Computed values

Crystal, System, Functional, Shortest Sb-Nb distance [Å], Sheet distortion energy (E_dist) [eV]
one Sb atom on free-standing monolayer 1H-MoS2 with Nb in place of one Mo, at the transition state for passing through, r2SCAN+rVV10, 2.70, 8.20